Q: What does DD-PBE0 on HSE06 geometries give for a fluorine-on-oxygen substitution complexed with an oxygen vacancy in monoclinic hafnium oxide (charge -2, spin 1/2, on the O site with 4 Hf at a mean 2.20 Å and the O site with 3 Hf at a mean 2.08 Å, about C1 symmetry, nucleus: Hf with 6 O at 2.13 to 2.32 Å, 3.17 Å from the atom with the most spin)?
A: The net unpaired spin inside the atomic Voronoi polyhedron is 0.181 electrons.

Q: What does HSE06 (partly with r2SCAN force constants) + T-matrix and Boltzmann transport give for N on O's site in MgO [Fm-3m] (charge -1, no free-carrier scattering, 1e20 defects/cm³) (remark: the same calculation in r2SCAN missed its lab check on dopants that give free carriers; the defect's scattering is probably a little low)?
A: The κ$_{ph}$ at T = 200 K is 83.9 W/m·K, the κ$_{ph}$ at T = 400 K is 37.7 W/m·K and the κ$_{ph}$ at T = 600 K is 23.6 W/m·K.

Q: What does HSE06 on r2SCAN+rVV10 geometries give for rutile TiO$_{2}$ with 1 Ti replaced by Sn in a supercell of 8 formula units (film orientation: (001), biaxial strain: +2%, SG: P1) (remark: not checked against measurements)?
A: The calculated energy gap is 3.59 eV.

Q: What does r2SCAN give for interstitial F in a heterostructure of amorphous HfO$_{2}$ between TiN(001) electrodes carrying 5.2 extra O per square nanometre (interface 1, 2.3 Å on the electrode side, density per area 8.6×10¹³ cm⁻²) (remark: one site in one model; the defect moves or rebonds away from this site; only metastable here; includes a wider rearrangement of the stack; another form of the defect shifts it differently; only its sign was checked against measurements)?
A: The electron Schottky barrier shift (positive if the effective work function rises) is -0.19 eV.

Task: estimate the rev-vdW-DF2//r2SCAN+rVV10 result for the reaction O-H* + Mo(NtBu)2(NMe2)2 → O-Mo(NtBu)2(NMe2)* + HNMe2 (Mo(NtBu)2(NMe2)2 = bis(tert-butylimido)bis(dimethylamido)molybdenum) at a full inhibitor layer of acetic acid (bound by AcOH + OH* → C2H3O2* + H2O; 3.4 per nm²) on non-crystalline SiO$_{2}$ with 4.1 surface OH groups per square nanometer (lateral cell area: 1.45 nm²) (remark: not checked against measurements; one patch of a glass that a learned potential made; the separated products may be too high; the slab has a lower form).
Answer: reaction energy from the separated reactants to the separated products -0.02 eV

Task: estimate the r2SCAN+rVV10 result for P42/nmc Hf$_{0.5}$Zr$_{0.5}$O$_{2}$ containing 12.5 cation% La, 6.25 cation% Ce and compensating vacancies on 3.12% of O sites (0 GPa, Hf$_{13}$Zr$_{13}$La$_{4}$Ce$_{2}$O$_{62}$ quasirandom supercell, single configuration) (remark: not checked against measurements; the tetragonal cell is distorted, and is tetragonal only on average).
Answer: calculated energy gap (counting any defect levels) 1.97 eV

Q: What does ωB97M-V//ωB97X-D3(BJ) give for the unimolecular decomposition of isolated AcOH⁺ to H and a rearranged OAc⁺ ion (parent molecule: acetic acid) (remark: not checked against measurements)?
A: The ΔE$_{diss}$(0 K) is 1.84 eV.

Q: What does LAK on r2SCAN geometries give for an O atom (neighbours Ga at 1.79 Å (which has 3 O), Ga at 1.88 Å (5 O), In at 2.26 Å (6 O); 3.21 Å from the defect) at an O vacancy (charge +1; the missing O was bonded to 2 Ga and 2 Zn; nearest metals Ga at 1.8 Å, Zn at 2.0 Å, Zn at 2.3 Å, Ga at 2.4 Å and Ga at 3.6 Å) in a-InGaZnO$_{4}$ cooled at a rate of 3 × 10¹² K/s (remark: not checked against measurements; a learned potential made the glass; this form is never the stable one in HSE06)?
A: The ¹⁷O a$_{iso}$ is -52.3 MHz, the principal ¹⁷O hyperfine coupling constant of smallest magnitude is -42.4 MHz, the intermediate-magnitude ¹⁷O A-tensor principal component is -42.7 MHz and the ¹⁷O hyperfine coupling A$_{zz}$ (largest-magnitude principal value) is -71.9 MHz.

Task: estimate the HSE06+rVV10 on r2SCAN+rVV10 geometries result for lone tungsten atom on a free-standing one-layer 1T-PtS$_{2}$ membrane with two S vacancies, one in each face and as near each other as possible (remark: not checked against measurements; the empty opening is metastable; a lower state that displaces an atom of the sheet isn't counted).
Answer: through-plane migration barrier across the sheet from the deepest site 0.43 eV

Task: estimate the DD-r2SCAN result for a vacancy of Ge in diamond-cubic Ge [Fd-3m] (net spin 1 μB at charge -1 and 2 μB at charge -2, in a metastable form at charge -1) (remark: the spin is unsure; depends on the cell's size).
Answer: ΔQ (-1/-2) 2.30 amu^½ Å and maximum ionic displacement between the -1 and -2 charge states 0.09 Å

Q: What does DLPNO-CCSD(T)/CBS//B3LYP-D4 plus ωB97M-V/SMD solvation give for the oxidation of the Si–H bond in Si(OH)$_{3}$-H by HO$_{2}$⁻ in water (1 M etchant, +3 explicit H2O, multi-step oxidation) (remark: this method missed its lab check; the change with temperature is unreliable)?
A: The log10(k$_{Eyring}$/s⁻¹) per bond at 80 °C with 1 mol/L etchant is 5.4.

Q: What does LC-ωPBE-D3(BJ)/SMD//B3LYP-D4 give for the cleavage of the Ge–O bond by aqueous Cl⁻ in the Ge(OH)$_{3}$-OGe(OH)$_{3}$ cluster model of GeO$_{2}$ (associative pathway, 3 additional explicit waters, etchant concentration 1 mol/L) (remark: this method missed its lab check)?
A: The free energy of the pre-reaction complex with respect to the isolated reactants at 25 °C is -0.3 kJ/mol, the Gibbs energy of activation Δ‡G for TS1 measured from the isolated reactants (formation of the Ge-Cl bond, 25 °C) is 29.1 kJ/mol, the free energy ΔG of the reaction intermediate referenced to infinitely separated reactants (adduct, 25 °C) is 22.5 kJ/mol, the Gibbs free energy change ΔG on going from the separated reactants to the second TS (Ge–O scission) at 25 °C is 72.5 kJ/mol and the Gibbs free energy of the product complex relative to the separated reactants at 25 °C is 26.1 kJ/mol.